Calculated properties

Q: What does DFT-HSE06 give for a (100)-oriented Ca₃Pd surface [Pnma] (7.7 Å thick) (remark: doubtful)?
A: The DOS near EF (about ±0.2 eV) is 0.693 states/eV per atom.

Q: What does PET-OMat-S (machine-learned potential) give for MgCuInTe₃ [Cm]?
A: The enthalpy of formation is -0.46 eV atom⁻¹.

Q: What does DFT-PBEsol give for a B substitutional on N (BN) (site 2 of 2) in Ti₄AlN₃ MAX phase (4.17% B doping) (remark: doubtful: the moment doesn't fit the electron count, so bands are partly filled on this k-mesh)?
A: The total magnetization of the cell is 0.929 μB and the max. atomic spin moment ms is 0.047 μB.

Task: estimate the PET-OMat-S (machine-learned potential) result for FeCo₇ [P6̄m2].
Answer: volume 10.8 Å^3/atom

Task: estimate the HSEsol result for a neutral Cd vacancy in Ca5Cu2Cd [I4/mcm] (32-atom cell).
Answer: DOS near EF (about ±0.4 eV) 0.582 states/eV per atom

Task: estimate the DFT-PBEsol result for VInO₃ [R3c].
Answer: enthalpy of formation -1.93 eV atom⁻¹

Q: What does DFT-PBEsol give for Al3In3PAs5 [P1]?
A: The calculated E_gap is 0.86 eV.

Q: What does DFT-r2SCAN give for an Ag substitutional on Al (AgAl) in Al₆Ge₅ [R3̄c] (1 in every 24 substituted) (remark: doubtful)?
A: The ΔE_sub is 1.10 eV.